According to r2SCAN with a full core hole, an O atom (of a hydroxyl; neighbours Zn at 2.06 Å (which has 4 O), In at 2.28 Å (5 O), In at 2.38 Å (5 O); H at 0.981 Å; 0.98 Å from the defect) at interstitial H (charge +1; as a hydroxyl; nearest metals Zn at 2.4 Å, In at 2.7 Å, In at 2.7 Å, Zn at 2.9 Å and Zn at 3.0 Å) in amorphous In-Ga-Zn-O (In:Ga:Zn = 2:1:3) (broadening width 1 eV, energies corrected to reproduce the experimental peak in ZnO) (remark: not checked against measurements; a learned potential made the glass) has an O K-edge absorption cross section at the 1st of 2 peaks of 1.12 Mb and an O K-edge XAS peak cross-section (peak 2 of 2) of 1.25 Mb.